Calculated properties

* interstitial O near the interface of Al2O3 on Al0.25Ga0.75N(0001), 0.9 Å into the amorphous Al2O3 from interface 1, the Ga face, (0001), of Al0.25Ga0.75N against Al2O3, bonded to 3 Al at charge +1, bonded to 3 Al at charge -2: HSE06 (remark: one site in one model; a metastable level; this method missed its lab check; includes rebonding) vertical CTL from q = -1 to q = -2 with respect to the Al0.25Ga0.75N VBM 4.01 eV, reorganisation energy released in charge state -2 after vertical charge transition from -1 2.55 eV, configuration coordinate displacement ΔQ for the -1/-2 transition 7.4 amu^½ Å
* Ga vacancy near the interface of Si3N4 on polar Al0.25Ga0.75N, in Al0.25Ga0.75N, 3.9 Å from interface 2 (Al0.25Ga0.75N (000-1), N face, against Si3N4), 4 N neighbours: HSE06 (remark: one site in one model; a metastable level; the defect moves or rebonds away from this site; this method missed its lab check; includes rebonding) vertical CTL from q = +3 to q = +2 with respect to the Al0.25Ga0.75N VBM 2.32 eV, reorganisation energy released in charge state +2 after vertical charge transition from +3 1.12 eV, vertical CTL from q = +2 to q = +3 with respect to the Al0.25Ga0.75N VBM 0.41 eV, reorganisation energy released in charge state +3 after vertical charge transition from +2 0.80 eV, configuration coordinate displacement ΔQ for the +3/+2 transition 4.1 amu^½ Å